Task: estimate the r2SCAN result for Mg₄Pd₅Zr in P4/mmm.
Answer: Bader volume averaged over Mg sites 5.5 Å^3, Bader volume averaged over Zr sites 14.5 Å^3 and Bader volume averaged over Pd sites 25.1 Å^3

Q: What does r2SCAN give for In₂PdRh₂Sc₅ in P4/mbm?
A: The nearest-neighbour bond length d(Sc–Rh) is 2.59 Å, the nearest-neighbour bond length d(Sc–Pd) is 2.85 Å and the nearest-neighbour bond length d(Rh–In) is 3.01 Å.

Q: What does r2SCAN give for BiCa₅Ir₂ in I4/mcm?
A: The EFG tensor eigenvalue Vzz for Bi is 3.53 ×10²¹ V/m², the electric field gradient asymmetry η at the bismuth nucleus is 0.00, the unsigned quadrupole coupling constant (QCC) of Bi is 36.0 MHz and the highest Bi NQR frequency is 6.00 MHz.

Q: What does r2SCAN give for InS₅Sr₂Y in Cmc2₁?
A: The calculated bandgap energy is 2.30 eV.

Q: What does HSE06 give for Cl₅KSn₂ in I4/mcm?
A: The calculated minimum direct band gap is 3.84 eV, the calculated band gap with SOC is 3.68 eV and the calculated min. direct gap (incl. SOC) is 3.77 eV.

Q: What does r2SCAN give for K₆O₅Pb₂ in P1̄?
A: The electron DOS effective mass is 1.5 m_e, the electron effective density of states (Nc) at 300 K is 4.8e+19 cm^-3, the energy separation to the next conduction band is 0.30 eV, the effective mass of a hole (m*h) is 10 m_e, the valence band DOS mass is 8.4 m_e and the NV (300 K) is 6.1e+20 cm^-3.

Task: estimate the r2SCAN result for Ge₃Li₂Pr₂ in Cmcm.
Answer: ⟨q_Bader⟩(Li) 0.84 e, ⟨q_Bader⟩(Pr) 1.41 e and ⟨q_Bader⟩(Ge) -1.50 e

Q: What does r2SCAN give for hilgardite-type B₅Ba₂ClO₉?
A: The E_f is -2.87 eV per atom.